DFT results

r2SCAN with a full core hole gives an O atom (of a hydroxyl; neighbours In at 2.21 Å (which has 5 O), In at 2.25 Å (6 O), In at 2.45 Å (6 O); H at 0.975 Å; 0.98 Å from the defect) at interstitial H (charge +1; as a hydroxyl; nearest metals In at 2.6 Å, In at 2.6 Å, In at 2.6 Å, In at 2.7 Å and Zn at 2.8 Å) in amorphous oxide of In and Zn in the atomic ratio 2:1 (1 eV broadening applied, energy calibrant: measured ZnO peak) (remark: not checked against measurements; a learned potential made the glass; includes a lasting rearrangement of the glass) a peak absorption cross section at the oxygen K edge (1st peak out of 3) of 1.54 Mb, an O K-edge absorption cross section at the 2nd of 3 peaks of 0.78 Mb and a maximum cross-section of the 3rd of 3 peaks in the O K-edge absorption spectrum of 0.46 Mb.

r2SCAN with a full core hole gives an O atom (neighbours Ga at 1.83 Å (which has 4 O), Ga at 1.86 Å (4 O), Ga at 1.92 Å (5 O)) in Ga2O3 in the amorphous phase (melt-quench model no. 5, without defects, 1 eV smearing, energy calibration from the experimental ZnO peak position) (remark: not checked against measurements; a learned potential made the glass) a peak absorption cross section at the oxygen K edge (1st peak out of 2) of 1.31 Mb and an O K-edge absorption cross section at the 2nd of 2 peaks of 1.15 Mb.

r2SCAN with a full core hole predicts that an O atom (neighbours Zn at 1.94 Å (which has 4 O), Ga at 1.95 Å (5 O), In at 2.15 Å (6 O), In at 2.24 Å (6 O)) in a-InGaZnO4 model prepared by cooling at 270 K/ps (melt-quench model no. 3, without defects, 1 eV smearing, energy calibration from the experimental ZnO peak position) (remark: not checked against measurements; a learned potential made the glass) has a peak absorption cross section at the oxygen K edge (1st peak out of 4) of 0.95 Mb, an O K-edge absorption cross section at the 2nd of 4 peaks of 0.90 Mb, a maximum cross-section of the 3rd of 4 peaks in the O K-edge absorption spectrum of 0.72 Mb and an O K-edge XAS intensity at the top of peak 4 of 4 (as a cross section) of 0.49 Mb.

r2SCAN with a full core hole predicts that the mean spectrum of 8 random O atoms in amorphous oxide of Ga and Zn in the atomic ratio 2:1 (melt-quench model no. 4, without defects, 1 eV smearing, energy calibration from the experimental ZnO peak position) (remark: not checked against measurements; a learned potential made the glass) has a peak absorption cross section at the oxygen K edge (1st peak out of 2) of 1.15 Mb and an O K-edge absorption cross section at the 2nd of 2 peaks of 0.81 Mb.

r2SCAN with half a core hole gives an O atom (neighbours Zn at 1.97 Å (which has 4 O), Zn at 2.05 Å (6 O), In at 2.08 Å (6 O), In at 2.09 Å (5 O)) in amorphous InGaZnO_x (In/Ga/Zn molar ratio 2/3/1) (melt-quench model no. 1, without defects, 1 eV smearing, energy calibration from the experimental ZnO peak position) (remark: not checked against measurements; a learned potential made the glass) a peak absorption cross section at the oxygen K edge (1st peak out of 3) of 1.13 Mb, an O K-edge absorption cross section at the 2nd of 3 peaks of 1.09 Mb and a maximum cross-section of the 3rd of 3 peaks in the O K-edge absorption spectrum of 0.40 Mb.

r2SCAN with a full core hole predicts that an O atom (neighbours Ga at 1.93 Å (which has 4 O), Ga at 1.96 Å (4 O), Ga at 2.00 Å (5 O); 1.98 Å from the defect) at an O vacancy (charge +2; the missing O was bonded to 3 Ga; nearest metals Ga at 1.8 Å, Ga at 2.0 Å, Ga at 2.3 Å, Ga at 2.5 Å and Ga at 3.2 Å) in amorphous oxide of In and Ga in the atomic ratio 1:5 (1 eV broadening applied, energy calibrant: measured ZnO peak) (remark: not checked against measurements; a learned potential made the glass; includes a lasting rearrangement of the glass) has a peak absorption cross section at the oxygen K edge (1st peak out of 2) of 1.49 Mb and an O K-edge absorption cross section at the 2nd of 2 peaks of 0.76 Mb.

LAK with a full core hole on r2SCAN geometries gives an O atom (neighbours Zn at 1.92 Å (which has 4 O), Zn at 1.92 Å (3 O), Zn at 1.99 Å (4 O), Zn at 2.08 Å (4 O)) in amorphous oxide of Ga and Zn in the atomic ratio 1:5 (melt-quench model no. 5, without defects, 1 eV smearing, energy calibration from the experimental ZnO peak position) (remark: not checked against measurements; a learned potential made the glass) a peak absorption cross section at the oxygen K edge (1st peak out of 2) of 1.19 Mb and an O K-edge absorption cross section at the 2nd of 2 peaks of 0.42 Mb.

LAK with a full core hole on r2SCAN geometries gives an O atom (neighbours Ga at 1.86 Å (which has 4 O), Ga at 1.92 Å (5 O), In at 2.09 Å (5 O)) in amorphous In-Ga-Zn oxide (In:Ga:Zn = 1:4:1) (defect-free, quenched sample 2, 1 eV broadening, energy scale calibrated to ZnO's measured peak) (remark: not checked against measurements; a learned potential made the glass) a peak absorption cross section at the oxygen K edge (1st peak out of 2) of 0.77 Mb and an O K-edge absorption cross section at the 2nd of 2 peaks of 1.07 Mb.

LAK with a full core hole on r2SCAN geometries predicts that an O atom (neighbours Ga at 1.93 Å (which has 4 O), In at 2.04 Å (4 O), In at 2.20 Å (5 O), In at 2.50 Å (5 O); 2.03 Å from the defect) at an O vacancy (charge +2; the missing O was bonded to 1 In, 1 Ga and 1 Zn; nearest metals Ga at 2.1 Å, Zn at 2.1 Å, In at 2.2 Å, Ga at 3.1 Å and Ga at 3.3 Å) in amorphous InGaZnO_x (In/Ga/Zn molar ratio 3/2/1) (1 eV broadening applied, energy calibrant: measured ZnO peak) (remark: not checked against measurements; a learned potential made the glass) has a peak absorption cross section at the oxygen K edge (1st peak out of 2) of 1.40 Mb and an O K-edge absorption cross section at the 2nd of 2 peaks of 0.58 Mb.

r2SCAN with a full core hole predicts that an O atom (of a hydroxyl; neighbours Zn at 2.01 Å (which has 4 O), In at 2.17 Å (5 O); H at 0.968 Å; 0.97 Å from the defect) at interstitial H (charge +1; as a hydroxyl; nearest metals Zn at 2.4 Å, In at 2.7 Å, In at 2.8 Å, In at 3.0 Å and In at 3.5 Å) in amorphous oxide of In and Zn in the atomic ratio 5:1 (1 eV broadening applied, energy calibrant: measured ZnO peak) (remark: not checked against measurements; a learned potential made the glass) has a peak absorption cross section at the oxygen K edge (1st peak out of 2) of 1.36 Mb and an O K-edge absorption cross section at the 2nd of 2 peaks of 0.45 Mb.

r2SCAN with half a core hole predicts that an O atom (neighbours Zn at 1.97 Å (which has 5 O), Zn at 2.02 Å (4 O), Zn at 2.05 Å (4 O), Zn at 2.15 Å (5 O)) in amorphous oxide of In and Zn in the atomic ratio 1:5 (melt-quench model no. 3, without defects, 1 eV smearing, energy calibration from the experimental ZnO peak position) (remark: not checked against measurements; a learned potential made the glass) has a peak absorption cross section at the oxygen K edge (1st peak out of 4) of 1.12 Mb, an O K-edge absorption cross section at the 2nd of 4 peaks of 0.83 Mb, a maximum cross-section of the 3rd of 4 peaks in the O K-edge absorption spectrum of 0.62 Mb and an O K-edge XAS intensity at the top of peak 4 of 4 (as a cross section) of 0.66 Mb.